DFT results

According to GGA-PBEsol, Ag2SiTe3 (P21/c) has a Voigt–Reuss–Hill shear modulus of 13.04 GPa, an aggregate Young's modulus Y (VRH) of 34.63 GPa, an isotropic Poisson ratio (VRH) of 0.327, a longitudinal wave velocity of the polycrystalline aggregate of 2.857 km s⁻¹ and a S-wave velocity of the polycrystalline material of 1.448 km s⁻¹.

According to HSE, the (1 0 0) surface plane of LaZrCu (Cmcm) (10.1 Å thick) has a vacuum work function of 3.1 eV.

According to HSE, the (1 1 0) surface plane of CaYPt2 (P4/mmm) (4.9 Å thick) has a DOS within ~0.2 eV of E_F of 0.429 states/eV per atom.

At the r²SCAN-L level, an As_Se× center in AsSeCl (C2/m) (36-atom supercell, elemental reference states) (remark: doubtful: it includes the strain energy of another functional's geometry) shows an E_form of 1.0 eV.

At the r²SCAN level, Se substituting for As (next to 3 Ag) in Sr2AgCuAs2 (P-6m2) (1 in 24) shows a cell length a of 4.416 Å, a unit-cell parameter c of 8.441 Å, an average nearest-neighbor distance at the 3-coordinate dopant site of 2.636 Å and a relative change in volume per atom of 0.199 %.

According to GGA-PBEsol, a Pb_In center (site 2 of 3) in ordered In0.375Ga0.5Al0.125N (R3m) (on 1 of 9 sublattice sites) has an energy of substitution of 2.1 eV.

At the HSE12 level, U3O8 (Cmmm) shows a net magnetization of 0.2 μ_B/atom.

According to HSE, the (11-20) surface plane of BaCdOS (P63mc) (6.3 Å thick) has a calculated electronic band gap of 3.1 eV.

At the HSE12s level, a (001) film of Y3Cu2Zn4 (about 8 Å thick (on the ordered crystal's own axes), with Lu for the outermost Y) shows a calculated electronic band gap of 0.0 eV.

At the r²SCAN level, In2GaPBi2 (F222) shows a volume per atom of 32 Å³/atom.

At the rVV10 level, a Se_N center in Yb2CN2O2 (P-3m1) (on 1 of 8 sublattice sites) (remark: doubtful: it includes the strain energy of another functional's geometry) shows an energy of substitution of 5.6 eV.

At the r²SCAN+rVV10 level, a Zr_Sc center (next to 6 Cl) in Sc7NiCl12 (R-3) (on 1 of 14 sublattice sites) (remark: doubtful: it includes the strain energy of another functional's geometry) shows an energy of substitution of 1.8 eV.

According to r²SCAN+D3(BJ), TaSn3S2Se6 (P2/m) has a DOS within ~0.4 eV of E_F of 0.189 states/eV per atom.

According to r²SCAN, a Te_Se× center in ordered Mg0.25Hg0.75Se0.5Te0.5 (Cmm2) (32-atom supercell, elemental reference states) has an E_form of 0.3 eV.

According to HSE, the (001) surface of YAgSi (Pnma) (11.9 Å film) (remark: doubtful: it includes the strain energy of another functional's geometry) has a surface formation energy of 1.6 J/m^2.

At the GGA-PBEsol level, Al3InAsSb3 (Cm) shows a heat of formation of -0.2 eV/atom.